Simulation summary

Zr2ScAg (space group Pmm2, orthorhombic), cell parameters taken from MgScZr2 by HSE06 => density of states within about 0.2 eV of the Fermi level 0.978 states/eV per atom, mean Fermi velocity 2.654 10⁵ m/s
Au (space group R-3m) by WC => density of states within about 0.2 eV of the Fermi level 0.299 states/eV per atom, mean Fermi velocity 12.58 10⁵ m/s
Sn2Au4SbBi (space group I4/mmm, tetragonal) by HSE06 (remark: doubtful) => density of states within about 0.2 eV of the Fermi level 0.372 states/eV per atom
Ru3MoGe2 (space group P4/mmm, tetragonal) by r²SCAN => density of states within about 0.2 eV of the Fermi level 0.494 states/eV per atom
GaRhBa (space group P4/nmm, tetragonal), cell parameters taken from SrRhGa by PBEsol => density of states within about 0.2 eV of the Fermi level 0.481 states/eV per atom
Lu3SeS2 (space group P-3m1, trigonal) by optB88-vdW => density of states within about 0.2 eV of the Fermi level 0.461 states/eV per atom
Re3N (space group P-6m2, hexagonal) by WC => density of states within about 0.2 eV of the Fermi level 0.447 states/eV per atom, mean Fermi velocity 5.956 10⁵ m/s
VInO2 (space group R-3m, rhombohedral), sheared by +4.5% between the [0001] and [1-100] axes by LDA => density of states within about 0.2 eV of the Fermi level 0.886 states/eV per atom, mean Fermi velocity 1.889 10⁵ m/s, spin polarisation near the Fermi level 77.06 %, largest spin moment on one atom 1.385 μB
InScCaMg (space group F-43m, cubic) by HSE06 => density of states within about 0.2 eV of the Fermi level 0.463 states/eV per atom, mean Fermi velocity 4.408 10⁵ m/s, shear modulus (Hill average) 30.54 GPa, Young's modulus (Hill average) 75.11 GPa, elastic constant C11 65.73 GPa, elastic constant C12 36.57 GPa
HfIrCu (space group Cmcm) by r²SCAN => density of states within about 0.2 eV of the Fermi level 0.545 states/eV per atom
Y2MgN (space group P63/mmc, hexagonal) by PBEsol => density of states within about 0.2 eV of the Fermi level 1.028 states/eV per atom, shear modulus (Hill average) 14.18 GPa, Young's modulus (Hill average) 39.64 GPa, elastic constant C11 125.0 GPa, elastic constant C12 53.49 GPa, elastic constant C13 28.00 GPa
In2Al2N2PAs (space group Pmm2, orthorhombic) by PBEsol => density of states within about 0.2 eV of the Fermi level 0.241 states/eV per atom
Ti4CAs2N (space group P-3m1, trigonal), cell parameters taken from Ti4CSb2N by r2SCAN+SOC => density of states within about 0.2 eV of the Fermi level 0.557 states/eV per atom
WVTaSi6 (space group Fmm2, orthorhombic) by rSCAN => density of states within about 0.2 eV of the Fermi level 0.287 states/eV per atom
AlGeSb (space group R-3m, rhombohedral), cell parameters taken from GaGeSb by SG4 => density of states within about 0.2 eV of the Fermi level 0.112 states/eV per atom
HfGe2 (space group Cmcm), +2% uniaxial strain along [001], other dimensions held by r²SCAN => density of states within about 0.2 eV of the Fermi level 0.258 states/eV per atom, energy relative to the unstrained cell 5.102 meV/atom, uniaxial stress, positive in tension 4.488 GPa
TaMoN (space group P4/nmm) by r2SCAN-L => density of states within about 0.2 eV of the Fermi level 0.273 states/eV per atom
InTi2LaC (space group P4/mmm, tetragonal) by PBEsol => density of states within about 0.2 eV of the Fermi level 0.891 states/eV per atom, spin polarisation near the Fermi level 15.65 %, shear modulus (Hill average) 53.17 GPa, Young's modulus (Hill average) 136.2 GPa, elastic constant C11 201.1 GPa, elastic constant C12 99.38 GPa
Ti2CAs (space group R3m) by rVV10 => density of states within about 0.2 eV of the Fermi level 0.661 states/eV per atom, mean Fermi velocity 3.570 10⁵ m/s
GaMnV (space group I4mm, tetragonal), [001] axis strained uniaxially by +0.75% by MN15-L => density of states within about 0.2 eV of the Fermi level 0.932 states/eV per atom, mean Fermi velocity 2.470 10⁵ m/s
L12 Ni3Pt (space group Pm-3m, cubic), -1% (110) biaxial strain by PBEsol => density of states within about 0.2 eV of the Fermi level 1.597 states/eV per atom, mean Fermi velocity 2.580 10⁵ m/s, spin polarisation near the Fermi level -60.91 %, largest spin moment on one atom 0.706 μB, energy relative to the unstrained cell 3.238 meV/atom, mean in-plane stress, positive in tension -4.492 GPa
Zn2Cu6N (space group P4/mmm, tetragonal) by HSE06 => density of states within about 0.2 eV of the Fermi level 0.202 states/eV per atom
Sn3InAu4 (space group Pmm2, orthorhombic), cell parameters taken from Au4AgSn3 by WC => density of states within about 0.2 eV of the Fermi level 0.324 states/eV per atom
Pb2GeSi2 (space group R-3m, rhombohedral) by HSE06 => density of states within about 0.2 eV of the Fermi level 0.243 states/eV per atom